Simulation summary

| Compound | Space group | Theory | Cell volume per atom [Å³ per atom] |
|---|---|---|---|
| Na5H4F | C2/m | HSE06 | 13.5 |